TaW2Cu (space group Fm-3m) | EAM (force field) | lowest optical phonon at the zone centre (negative if imaginary) 155.9 cm⁻¹
Ti-Ag-Al compound TiAg2Al (space group P4/mmm, no. 123) | EAM (force field) (remark: doubtful: it relaxed to a cell whose proportions differ from the given one's by over 8%) | elastic constant C44 36.20 GPa | Poisson's ratio (Hill average) 0.378 | longitudinal speed of sound in a polycrystal 4.451 km/s | transverse speed of sound in a polycrystal 1.974 km/s | elastic Debye temperature 256.7 K